Task: estimate the PET-OMat-S (machine-learned potential) result for VMoB2 [Cc].
Answer: cell volume per atom 10 Å3/atom

Task: estimate the rMGGAC result for HgBiAsSe [R3m] (on the lattice of HgInAsSe).
Answer: DOS within ~0.2 eV of EF 0.099 states/eV per atom

Q: What does DFT-PBEsol give for Cu5Ni [P4/mmm]?
A: The cell volume per atom is 11 Å3/atom.

Q: What does DFT-PBEsol give for CrPt2 [Cmcm]?
A: The ΔEf is -0.2 eV/atom.

Task: estimate the DFT-PBEsol result for Ca2AlBiO6 [R3].
Answer: crystal density 5.742 g/cm³, mean nearest-neighbor separation 2.016 Å, a-axis lattice constant 5.536 Å, unit-cell edge length c 13.47 Å and mean distance d_avg of the 6 nearest atoms from the Ca site 2.424 Å

Task: estimate the SevenNet-l3i5+D3(BJ) (machine-learned potential) result for SnPt2O6 [C2/m] (remark: without LO-TO splitting).
Answer: highest phonon wavenumber at q = 0 (without LO–TO splitting) 581 cm-1

Task: estimate the DFT (r2SCAN) result for a nanosheet of ordered AlSe0.5S0.5 (on the lattice of Ga2SeS).
Answer: me* 0.52 m₀

Task: estimate the hybrid DFT (HSE06) result for ordered Hg0.2Mg0.4Zn0.4Se0.2Te0.8 [Cm] (+2% biaxial strain in the (010) plane).
Answer: calculated smallest direct gap 0.962 eV